Hf(NMe2)4 adsorbed on fluorinated bixbyite In2O3(111), with 3.4 bridging F per nm², coverage 0.56 per nm², intact
functional: r²SCAN+rVV10
remark: a bond of the surface opens
adsorbate net charge from Bader analysis: 0.36 e
VL shift upon adsorption: -0.78 eV

EtCp–SiH bond scission in adsorbed cyclo[C(CH2CH3)(SiH)CHCHCHCH] on Ni/Si-terminated NiSi(111) (both fragments adsorbed)
functional: rev-vdW-DF2
remark: this method missed its lab check; the surface itself rearranges
forward barrier Ea,fwd, referenced to the adsorbed reactant: 0.56 eV

amorphous InGaZnO4 of low density (5.24 g/cm³), O atom (bonded to 2 Ga and 2 Zn at 1.82 to 2.20 Å), defect-free, quenched sample 8
functional: HSE06 on r²SCAN geometries
remark: such values missed their lab check; a learned potential made the glass
¹⁷O C_Q: -2.91 MHz

Ge(100)-(2×1) surface made up of H–Ge–Ge–OH dimers with all OH groups on one side of the row, band of the antisymmetric C-H stretch of CH3 bonded to N (the lower in wavenumber of 2 such; 9 modes per cell) at the reacting site after the step O-H* + Hf(NMe2)4 → O-Hf(NMe2)3* + HNMe2, 1.3 nm² cell
functional: r²SCAN+rVV10
remark: not checked against measurements; this method's intensities are noisy on Si and Ge, and weak ones by twofold or more; the product may have lower forms
integrated IR absorption intensity per cell, polarised along the surface normal: 76 km/mol